r²SCAN gives hexagonal PdBe₂ (P6̄2m) a density of 6.35 g/cm³, an energy above competing phases of 230 meV/atom, a cohesive energy of 4.12 eV/atom and a states at Fermi level of 0.27 per eV per atom. r2SCAN+rVV10 gives hexagonal Sr₂PtIn₂As₃ (P6̄m2) a density of 6.49 g/cm³, a cohesive energy of 3.97 eV/atom and a states at Fermi level of 0.32 per eV per atom. GGA-PBEsol gives CaGa2 (P6/mmm) a density of 4.66 g/cm³, an energy above competing phases of 44 meV/atom and a states at Fermi level of 0.43 per eV per atom. r2SCAN+rVV10 predicts that rhombohedral W₄Se₅S₃ (R3m) has a density of 8.61 g/cm³, an energy above competing phases of 7 meV/atom and a cohesive energy of 5.41 eV/atom. r2SCAN+rVV10 gives orthorhombic Ir₃Ge₂Te (P2₁2₁2₁) (without spin polarization) a density of 14.04 g/cm³, a cohesive energy of 5.72 eV/atom and a states at Fermi level of 0.186 per eV per atom. r2SCAN+rVV10 gives rhombohedral Pd₉In₇Se₄ (R3̄m) a density of 8.91 g/cm³, an energy above competing phases of 100 meV/atom, a cohesive energy of 3.97 eV/atom and a states at Fermi level of 0.34 per eV per atom. r²SCAN gives cubic CaLu₂O₄ (Fd3̄m) a density of 7.20 g/cm³, an energy above competing phases of 36 meV/atom and a cohesive energy of 6.80 eV/atom. In the lab, CaLu2O4 (CaFe2O4 type, Pnma) shows a density of 8.09 g/cm³ (single crystal, X-ray diffraction). r2SCAN+rVV10 gives hexagonal CuIn (P6/mmm) a density of 8.19 g/cm³, an energy above competing phases of 5 meV/atom, a cohesive energy of 3.45 eV/atom and a states at Fermi level of 0.32 per eV per atom.